At the r²SCAN level, a (001) slab of Pt4 Rh4 W1 (space group I4/mmm, No. 139) (7.8 Å thick film) shows an electron work function of 5.14 eV.